Task: estimate the r2SCAN, with a core hole result for NaAcSb2 (P21/m) (element: Sb).
Answer: mean Sb 3d5/2 binding energy with a core hole 526.86 eV and range of the Sb 3d5/2 binding energies over the sites 1.15 eV